Calculated properties

* clean TiN (100) facet, reaction MoOCl4 → MoOCl3* + Cl* at a full inhibitor layer of 3-hexyne (bound by hexyne → C6H9* + ½ H2; 2.8 per nm²), less one molecule per cell,, A = 1.78 nm² per cell: rev-vdW-DF2//r2SCAN+rVV10 (remark: not checked against measurements; its electronic state is in doubt) ΔE‡ relative to the separated reactants -3.80 eV, reaction barrier from the adsorbed state 0.56 eV, shift of the transition-state energy by the inhibitor, inhibited less uninhibited surface, each at its best site 0.67 eV, adsorbed-product state energy with respect to the isolated reactants -3.98 eV
* amorphous HfO₂ surface bearing 6.7 OH groups per nm², trichloro(cyclopentadienyl)hafnium adsorbed on a full inhibitor layer of aniline (bound by aniline + OH* → C6H6N* + H2O; 4.2 per nm²), 1.19 nm² surface unit cell, gas-phase pressure of 10 Pa: transition-state theory on HSE06-D3(BJ)//r2SCAN+rVV10 (remark: not checked against measurements; one patch of a glass that a learned potential made; with estimated vibrations) log10 θeq of the intact molecule at 250 °C, neglecting reactions -7.9
* amorphous SiO₂ surface bearing 4.1 OH groups per nm², reaction CoCp(CO)2 → Co(C5H5)(CO)* + CO (CoCp(CO)2 = dicarbonyl(cyclopentadienyl)cobalt) at a full inhibitor layer of (dimethylamino)trimethylsilane (bound by SiMe3(NMe2) + H* → SiC3H9* + C2H7N; 2.8 per nm²), less one molecule per cell,, 1.45 nm² surface unit cell, gas-phase pressure of 10 Pa: transition-state theory on optB88-vdW//r2SCAN+rVV10 (remark: not checked against measurements; no saddle was found; one patch of a glass that a learned potential made; the products lie above the transition state; the slab has a lower form; with estimated vibrations) log10 of net reaction events per site per second at 150 °C, disregarding competing reactions -16.2, log10 of net reaction events per site per second at 250 °C, disregarding competing reactions -13.0, log10 of net reaction events per site per second at 350 °C, disregarding competing reactions -10.9
* clean Ru(0001), TaCl5 adsorbed on a full inhibitor layer of (dimethylamino)trimethylsilane (bound by SiMe3(NMe2) → SiC5H14N* + ½ H2; 1.9 per nm²), less one molecule per cell,, A = 1.57 nm² per cell: rev-vdW-DF2//r2SCAN+rVV10 (remark: not checked against measurements) molecular adsorption energy, E(surface + molecule) − E(surface) − E(molecule) -3.70 eV
* clean W(110), reaction [C4H9S]* + Zr(NMe2)4 → NMe2* + [C4H9S]Zr(NMe2)3 (Zr(NMe2)4 = tetrakis(dimethylamido)zirconium) at a full inhibitor layer of butanethiol (bound by BuSH → C4H9S* + ½ H2; 6.1 per nm²), less one molecule per cell,, A = 1.48 nm² per cell: optB88-vdW//r2SCAN+rVV10 (remark: not checked against measurements; from a constrained structure, not a true saddle; the reference layer relaxed to a lower form) ΔE‡ relative to the separated reactants 4.67 eV, reaction barrier from the adsorbed state 5.57 eV